We ran HSE06 on interstitial H near the interface of pseudomorphic Ge on Si(001) (2.7 Å into the Si from interface 1, bonded to 1 Ge + 1 Si at charge +1, bonded to 1 Si at charge -1) (remark: one site in one model; this method missed its lab check) and found that its isotropic part of the 29Si hyperfine tensor at the atom with the largest spin, charge state 0 is -112.6 MHz.
We ran HSE06 on interstitial H near the Si(001)/Si3N4 interface (1.3 Å into the amorphous Si3N4 from interface 2, bonded to 1 N at charge +1, bonded to 1 Si at charge -1) (remark: one site in one model; the defect moves or rebonds away from this site; this method missed its lab check) and found that its isotropic part of the 29Si hyperfine tensor at the atom with the largest spin, charge state 0 is -236.3 MHz.
When a Si dangling bond (backed by three Si, a centre of the Pb family) near the interface of SiO2/Si(001) interface (model 4) (1.3 Å into the Si from interface 1) is calculated with HSE06 (remark: one site in one model; this method missed its lab check), the isotropic part of the 29Si hyperfine tensor at the atom with the largest spin, charge state 0 is -253.5 MHz.
We ran HSE06 on V_O near the a-Al2O3/a-SiO2 interface (3.0 Å into the amorphous SiO2 from interface 2, at a site bonded to 2 Si) (remark: one site in one model; this method missed its lab check) and found that its isotropic part of the 29Si hyperfine tensor at the atom with the largest spin, charge state +1 is -1248.2 MHz.
When V_O with added H near the a-SiO2/a-InGaZnO4 interface (model 2) (1.7 Å into the amorphous SiO2 from interface 1) is calculated with HSE06 (remark: one site in one model; the passivant doesn't stay bonded at the defect; this method missed its lab check), the isotropic part of the 29Si hyperfine tensor at the atom with the largest spin, charge state +2 is -1175.7 MHz.
We ran HSE06 on interstitial H near the Si(001)/Si4O5N2 interface (0.9 Å into the Si from interface 1, bonded to 1 N at charge +1, bonded to 1 Si at charge -1) (remark: one site in one model; this method missed its lab check) and found that its isotropic part of the 29Si hyperfine tensor at the atom with the largest spin, charge state 0 is -219.7 MHz.
When a C dangling bond (backed by three Si, a C adatom over a second-layer C) with added H near the interface of SiO2 on the polar faces of 4H-SiC (model 2) (0.4 Å into the amorphous SiO2 from interface 1, the Si face, (0001), of 4H-SiC against SiO2) is calculated with HSE06 (remark: one site in one model; the defect moves or rebonds away from this site; this method missed its lab check), the isotropic part of the 29Si hyperfine tensor at the atom with the largest spin, charge state +1 is -693.8 MHz.